Computed values

* Rb4P3 in Cmcm, no. 63: r2SCAN+rVV10 calculated band gap 0.38 eV
* Ca3LaN3 in P63/mmc: HSE calculated band gap 1.75 eV
* Ga3Ni in P-3m1, no. 164: r²SCAN calculated band gap 0.00 eV
* GaFeCa2O6 in P2_1/c, no. 14: HSE calculated band gap 2.03 eV
* As4S29 in P1, no. 1: HSE calculated band gap 3.04 eV
* RuCrSr2O8 in I-4m2, no. 119: HSE calculated band gap 2.41 eV
* rubidium perchlorate in Pnma, no. 62: HSE calculated band gap 8.00 eV
* α-tungstia in P4/nmm, no. 129: HSE calculated band gap 1.74 eV [lab value: WO3 (P21/c): band gap = 2.62 eV]
* In4AlAs5 in I-4: HSE calculated band gap 0.83 eV
* TaTe2I2 in C2/m, no. 12: HSE calculated band gap 0.00 eV
* Ni5GeBi in I4/mmm, no. 139: DFT-LDA calculated band gap 0.00 eV
* Al4In4NiMgF30 in P-1, no. 2: HSE calculated band gap 3.39 eV